Computed values

HSE06 hybrid DFT run on Li2HgSiSe4 (Ama2) finished: theoretical band gap = 2.0 eV
DFT (PBEsol) run on BeHgC2N4 (C222) finished: theoretical band gap = 1.6 eV